First-principles data

- La8P3OS4 (R-3m): r²SCAN+rVV10 λ_dip (reflectance) 650 nm, reflectivity at the dip 5 %
- Sb3Te (#63): r²SCAN+rVV10 antimony 5s density of states at the Fermi energy per eV per antimony atom 0.058, antimony 5p density of states at the Fermi energy per eV per antimony atom 0.42, tellurium 5s density of states at the Fermi energy per eV per tellurium atom 0.045, tellurium 5p density of states at the Fermi energy per eV per tellurium atom 0.36